Relaxed structures from a DFT study of SiH2I adsorbed on Si-terminated C54-TiSi2(111) precovered with 10.3 Cl per nm²

They can include metastable forms and reference structures, such as a clean host or a free molecule. Learned potentials proposed many of the starting structures, and made any amorphous part.

A slab (Cl14H2ISi49Ti24), relaxed in rev-vdW-DF2 with the first 30 atoms held:
90
Lattice="11.8869 0 0 -3.2621 11.4608 0 0 0 25" pbc="T T F"
Si 0.07 2.651 6
Si 6.014 2.651 6
Si 2.945 6.471 6
Si 8.889 6.471 6
Si -0.123 10.292 6
Si 5.82 10.292 6
Si 3.042 1.896 6.934
Si 8.986 1.896 6.934
Si -0.026 5.716 6.934
Si 5.917 5.716 6.934
Si 2.849 9.536 6.934
Si 8.792 9.536 6.934
Ti 5.072 0.384 7.256
Ti 11.016 0.384 7.256
Ti 2.004 4.204 7.256
Ti 7.947 4.204 7.256
Ti -1.065 8.024 7.256
Ti 4.879 8.024 7.256
Ti -0.968 3.448 8.19
Ti 4.975 3.448 8.19
Ti 1.907 7.269 8.19
Ti 7.85 7.269 8.19
Ti -1.162 11.089 8.19
Ti 4.782 11.089 8.19
Si 1.062 1.936 8.512
Si 7.005 1.936 8.512
Si 3.937 5.757 8.512
Si 9.88 5.757 8.512
Si 0.868 9.577 8.512
Si 6.812 9.577 8.512
Si 3.956 1.217 9.449
Si 9.944 1.207 9.435
Si 0.937 5.021 9.431
Si 6.875 4.978 9.424
Si -2.126 8.862 9.416
Si 3.758 8.88 9.453
Si -0.18 7.269 9.647
Si 5.74 7.314 9.648
Si 2.912 3.488 9.688
Si 8.904 3.458 9.734
Si 8.64 11.099 9.69
Si 2.678 11.165 9.673
Si -0.027 2.663 10.58
Si -0.227 10.303 10.576
Si 5.809 10.371 10.644
Si 2.901 6.524 10.683
Si 8.897 6.511 10.692
Si 6.02 2.695 10.78
Ti 7.737 8.747 10.933
Ti 4.862 5.009 11.044
Ti -1.072 4.927 11.1
Ti 2.021 1.151 11.212
Ti 8.073 1.264 11.231
Ti 1.826 8.861 11.278
Si 6.77 6.412 11.73
Ti 1.849 4.176 11.906
Si 0.782 6.498 11.889
Ti -1.176 8.036 11.865
Ti 4.764 8.122 11.884
Ti 4.894 0.327 11.976
Ti 10.944 0.336 11.975
Si 3.959 2.81 11.964
Ti 7.916 4.134 11.951
Si 3.787 10.468 11.951
Si -2.291 10.202 12.095
Si 10.085 2.699 12.287
Si 0.446 2.378 13.159
Si 0.267 9.633 13.235
Cl 6.848 8.05 13.282
Si 5.624 10.996 13.35
Cl 2.919 0.404 13.479
Si 10.165 5.421 13.513
Cl 2.983 8.08 13.481
Si 4.44 5.124 13.637
Si 7.573 1.544 13.725
Cl -1.992 7.52 14.13
Cl 8.676 10.671 14.101
Cl 2.28 5.008 14.197
Cl 8.011 5.015 14.211
Cl 5.808 0.406 14.364
Cl 4.885 3.262 14.623
Cl 0.801 2.092 15.227
Cl -0.878 4.843 15.319
Cl 5.027 6.326 15.283
Cl 0.514 9.377 15.296
Cl 8.191 2.228 15.594
H 6.684 9.148 15.726
Si 5.952 10.443 15.689
H 10.039 0.065 16.293
I 3.989 10.048 17.11

A slab (Cl14H2ISi49Ti24), relaxed in rev-vdW-DF2 with the first 30 atoms held:
90
Lattice="11.8869 0 0 -3.2621 11.4608 0 0 0 25" pbc="T T F"
Si 0.07 2.651 6
Si 6.014 2.651 6
Si 2.945 6.471 6
Si 8.889 6.471 6
Si -0.123 10.292 6
Si 5.82 10.292 6
Si 3.042 1.896 6.934
Si 8.986 1.896 6.934
Si -0.026 5.716 6.934
Si 5.917 5.716 6.934
Si 2.849 9.536 6.934
Si 8.792 9.536 6.934
Ti 5.072 0.384 7.256
Ti 11.016 0.384 7.256
Ti 2.004 4.204 7.256
Ti 7.947 4.204 7.256
Ti -1.065 8.024 7.256
Ti 4.879 8.024 7.256
Ti -0.968 3.448 8.19
Ti 4.975 3.448 8.19
Ti 1.907 7.269 8.19
Ti 7.85 7.269 8.19
Ti -1.162 11.089 8.19
Ti 4.782 11.089 8.19
Si 1.062 1.936 8.512
Si 7.005 1.936 8.512
Si 3.937 5.757 8.512
Si 9.88 5.757 8.512
Si 0.868 9.577 8.512
Si 6.812 9.577 8.512
Si 9.953 1.208 9.43
Si 0.93 5.036 9.395
Si 6.899 5.014 9.437
Si -2.152 8.831 9.412
Si 3.808 8.843 9.438
Si 3.955 1.224 9.452
Si 2.876 3.503 9.726
Si 8.914 3.455 9.719
Si 5.794 7.244 9.664
Si -0.174 7.267 9.659
Si 2.662 11.138 9.662
Si 8.628 11.096 9.682
Si -0.281 10.286 10.536
Si 0.024 2.708 10.614
Si 8.823 6.481 10.64
Si 6.061 2.778 10.675
Si 2.853 6.558 10.712
Si 5.791 10.328 10.681
Ti 7.711 8.721 10.945
Ti -1.047 4.983 10.992
Ti 4.842 5.037 11.031
Ti 1.745 8.841 11.043
Ti 8.017 1.177 11.122
Ti 1.992 1.115 11.175
Ti 4.814 8.094 11.809
Ti 7.944 4.169 11.933
Ti -1.242 7.945 11.877
Si 3.668 10.365 11.86
Ti 4.83 0.262 12.012
Ti 10.927 0.38 11.951
Si 4.042 2.715 12.035
Si 6.835 6.355 11.997
Si -2.321 10.195 12.048
Ti 2.007 4.194 12.119
Si 0.798 6.499 12.055
Si 10.049 2.761 12.224
Si 6.717 1.693 13.128
Si 0.416 2.349 13.169
Si 0.307 9.453 13.157
Si 9.609 5.495 13.315
Si 4.413 5.836 13.35
Cl 6.846 8.143 13.301
Cl 2.82 0.279 13.418
Si 8.941 0.617 13.592
Cl 3.423 7.747 13.802
Cl 1.293 5.624 14.042
Cl 9.708 7.536 14.133
Cl 8.488 10.774 14.072
Cl 3.412 3.191 14.172
Cl 6.872 3.525 14.161
Cl 5.014 10.25 14.474
Cl 5.639 0.531 14.571
Cl 10.255 4.699 15.164
Cl 0.694 9.189 15.194
Cl 5.212 5.808 15.296
Cl 9.113 1.598 15.425
Si 0.726 2.418 15.648
H 1.305 3.751 15.977
H -0.556 2.263 16.369
I 2.169 0.802 16.869

A slab (Cl14Si48Ti24), relaxed in rev-vdW-DF2 with the first 30 atoms held:
86
Lattice="11.8869 0 0 -3.2621 11.4608 0 0 0 25" pbc="T T F"
Si 0.07 2.651 6
Si 6.014 2.651 6
Si 2.945 6.471 6
Si 8.889 6.471 6
Si -0.123 10.292 6
Si 5.82 10.292 6
Si 3.042 1.896 6.934
Si 8.986 1.896 6.934
Si -0.026 5.716 6.934
Si 5.917 5.716 6.934
Si 2.849 9.536 6.934
Si 8.792 9.536 6.934
Ti 5.072 0.384 7.256
Ti 11.016 0.384 7.256
Ti 2.004 4.204 7.256
Ti 7.947 4.204 7.256
Ti -1.065 8.024 7.256
Ti 4.879 8.024 7.256
Ti -0.968 3.448 8.19
Ti 4.975 3.448 8.19
Ti 1.907 7.269 8.19
Ti 7.85 7.269 8.19
Ti -1.162 11.089 8.19
Ti 4.782 11.089 8.19
Si 1.062 1.936 8.512
Si 7.005 1.936 8.512
Si 3.937 5.757 8.512
Si 9.88 5.757 8.512
Si 0.868 9.577 8.512
Si 6.812 9.577 8.512
Si 3.926 1.229 9.443
Si 9.973 1.236 9.4
Si 0.926 5.03 9.432
Si 6.88 4.993 9.429
Si -2.145 8.861 9.425
Si 3.76 8.852 9.459
Si 2.609 11.186 9.604
Si 2.908 3.505 9.684
Si 8.885 3.46 9.711
Si -0.18 7.276 9.657
Si 5.755 7.306 9.666
Si 8.659 11.108 9.7
Si -0.004 2.672 10.577
Si -0.249 10.294 10.585
Si 5.891 10.429 10.552
Si 2.894 6.51 10.693
Si 8.875 6.503 10.703
Si 6.016 2.704 10.79
Ti 4.867 5.005 11.044
Ti 7.734 8.755 10.996
Ti 8.047 1.25 11.089
Ti -1.086 4.915 11.108
Ti 2.017 1.141 11.238
Ti 1.784 8.823 11.265
Si 3.726 10.437 11.678
Si 6.764 6.397 11.8
Ti 1.849 4.168 11.903
Si 0.758 6.479 11.906
Ti -1.191 8.034 11.865
Ti 4.777 8.113 11.902
Ti 4.891 0.304 11.961
Ti 10.986 0.363 11.968
Si 3.958 2.8 11.963
Ti 7.922 4.132 11.951
Si 10.069 2.664 12.223
Si -2.291 10.2 12.176
Si 5.715 10.621 12.958
Si 0.437 2.394 13.163
Si 0.254 9.618 13.248
Cl 6.845 7.943 13.412
Cl 2.974 0.407 13.523
Si 10.187 5.377 13.539
Cl 3.002 8.108 13.482
Si 7.815 1.22 13.584
Si 4.458 5.059 13.623
Cl -2.037 7.461 14.126
Cl 2.315 4.975 14.199
Cl 8.632 10.683 14.154
Cl 5.993 0.235 14.341
Cl 8.062 4.767 14.284
Cl 4.909 3.122 14.509
Cl 0.804 2.101 15.223
Cl -0.805 4.87 15.343
Cl 5.054 6.169 15.322
Cl 0.515 9.33 15.303
Cl 8.692 1.707 15.405
